Calculated properties

formula; symmetry; case; functional; remark; density of states within about 0.2 eV of the Fermi level [states/eV per atom]
TiMoC(110); I4₁md; 6.0 Å slab; r²SCAN; -; 0.535
TaW₂; C2/m; -; GGA-PBEsol; -; 0.403
Ni₃In₄(001); C2/m; 4.9 Å slab; GGA-PBEsol; doubtful: the average over energy may be far from the value at the Fermi level itself, and can even change the other way; 0.598
Zr₃TaSe₈; C2/m; two-dimensional (2D) nanosheet, 2L; rVV10; -; 0.333